At the hybrid DFT (HSE06) level, a Ta dopant on a Nb site (Ta_Nb) in tetragonal TiNbCo4Al2 (space group P-4m2) (substitution level 1/4) shows a substitution energy of -0.17 eV.
At the r²SCAN+D3(BJ) level, Sc2In4Te3S5 (space group Pm) shows a density of 4.682 g/cm³, a mean distance to the nearest neighbour of 2.571 Å, a lattice constant a of 6.943 Å, a lattice constant b of 4.026 Å, a lattice constant c of 14.28 Å and a β of the conventional cell of 104.0 °.
At the r²SCAN+D3(BJ) level, a two-dimensional structure of monoclinic Ge2PtSe2Te2 (space group C2/m) (1 ML) shows a formation energy of -0.21 eV per atom.
According to PBEsol+DMFT, a Cr dopant on a Fe site (Cr_Fe) in cubic Fe3Ge (space group Pm-3m) (substitution level 1/24) has a largest lasting moment of a d shell in the paramagnet of 1.836 μB and a largest instantaneous moment of a d shell of 2.547 μB.
According to DFT-PBEsol, rhombohedral Rh2Co5Ni(11-20) surface (space group R3m) (6.4 Å thick film) has a work function of 4.56 eV.
According to DFT-PBEsol, hexagonal Ta2Fe3Ga (space group P63/mmc) has a magnetic moment of 0.72 μB per atom.
According to DFT (r2SCAN), rhombohedral Mn3Sn2 (space group R-3m) (remark: not the ground state) has a magnetic moment of 2.14 μB per atom.
At the DFT (r2SCAN) level, L12 MnPd3(111) surface (11.1 Å thick film) (remark: doubtful: it includes the strain energy of another functional's geometry) shows a surface energy of 1.49 J/m².